With DFT-r2SCAN, we obtain for a Ga atom (bonded to 4 O; 2.73 Å from the defect) at an O vacancy holding one H (charge -1; as H on metal; the missing O was bonded to 3 Ga; nearest metals Ga at 1.7 Å, Ga at 2.0 Å, Ga at 2.2 Å, Ga at 3.0 Å and Zn at 3.3 Å) in amorphous InGaZnO4 (cooled at 3 K/ps) (remark: not checked against measurements; a learned potential made the glass; metals trap two of the electrons, and in HSE06 such forms are almost never as stable as charge +1; without the cell's charged background, about 0.2 eV higher per unit of positive charge; with the core hole its sign may differ) an initial-state Ga 1s binding-energy shift (relative to its element's mean in the defect-free film) of -0.23 eV and an initial-state Ga 1s binding-energy shift (relative to the same atom without the defect) of -0.19 eV.